Q: What does DD-PBE0 give for one added water molecule, intact or split into two hydroxyls, in amorphous In-Ga oxide (In:Ga = 2:1) (remark: a learned potential made the glass; not checked against measurements, and a related check on crystals missed)?
A: The standard deviation over sites beside voids of the energy as two hydroxyls less that as the whole molecule is 0.39 eV.